DFT results

ωB97X-D3(BJ) predicts that the protonolysis reaction ZrCl4(g) + HBr(g) → ZrBrCl3(g) + HCl(g) has a Zr–Cl bond distance (reacting bond, first reactant) of 2.31 angstrom, a Zr-Cl Mayer BO (reacting bond, reactant 1) of 1.12, a Hirshfeld atomic charge on zirconium in reactant 1 of 0.63 e, a second reactant's reacting H–Br bond length of 1.42 angstrom and a second-reactant Mayer bond order for the H–Br bond that undergoes reaction of 0.99.